Formula  Symmetry  Case  Theory  Remark  Result
C11H16Ag4I4N4  No. 13  -  r²SCAN+rVV10  -  volume 13.5 Å³/atom
cubic antiperovskite K3OI  -  point defect v(O)  r²SCAN+rVV10 with HSE06 band edges  further charges may be stable  unpaired electrons (charge +2) 0.00; unpaired electrons (charge +1) 1; unpaired electrons (charge 0) 0.00
Lu2WO6  No. 13  (10-1) slab, terminated by 2 O, with W beneath  r²SCAN  -  filled surface states above valence top 0.97 eV; tensile surface stress averaged over directions -0.9 N/m
stephanite (Ag5SbS4)  -  (110) slab, terminated by half a plane of Ag, with half a plane of S, half a plane of S, half a plane of Ag and Ag beneath  r²SCAN  -  surface energy 0.34 J/m2
Ta3Ge  No. 86  (001) slab, terminated by Ge (out of TaGe), with Ta (out of TaGe) and Ta beneath  r²SCAN  -  outer atoms move out from slab middle (Ge) 0.00 Å
ordered Mg0.75Zn0.25O  No. 47  point defect H(i), Δμ at the growth limit of lowest defect ΔHf  r²SCAN with HSE06 band edges  -  formation energy with Fermi level in mid gap 1.86 eV
Dy0.25Sc0.75AlO3  No. 62  substitutionally disordered alloy  HSE  4f levels left out  gaps to the conduction edge at other points (zone-boundary point k = (0, 0.5, 0.5)) 6.66 eV; gaps to the conduction edge at other points (near k = (0, 0, 0.27)) 6.66 eV; gaps to the conduction edge at other points (near k = (0, 0.43, 0)) 6.68 eV; gaps to the conduction edge at other points (near k = (0, 0, 0.13)) 6.74 eV; gaps to the conduction edge at other points (near k = (0.33, 0, 0)) 6.75 eV; gaps to the conduction edge at other points (zone-boundary point k = (0.5, 0, 0)) 6.77 eV
ordered ZnSe0.8S0.2  No. 160  (11-20) slab, Zn5Se4S-terminated, with Zn5Se4S beneath, from the bulk band edges  r²SCAN  -  ionization potential 5.94 eV